Computed values

vertical stack of monolayer GaSe (top) and polar monolayer CuBiP₂Se₆ (bottom), √3×√3-on-1×1 stacking rotated by 30°, strain put on the polar layer, its polarization switched from pointing away from GaSe to pointing toward it; optB86b-vdW (remark: not checked against measurements; sensitive to the choice of valence shells); energy difference per unit area (final minus initial) -0.40 meV Å⁻²
monolayer of GaS atop a polar Ga₂Te₃ monolayer isostructural with α-In₂Se₃, 2×2 on √3×√3R30°, polar layer lattice-matched by strain, shift on flipping the polar layer from P away from GaS to P toward it; rev-vdW-DF2 (remark: not checked against measurements; sensitive to the choice of valence shells); energy difference per unit area (final minus initial) 0.69 meV Å⁻²